First-principles data

* Cu3TeS3Cl in R3m, -1.6% biaxial strain in the (0001) plane: DFT-PBE strain normal to the (0001) plane 1.175 %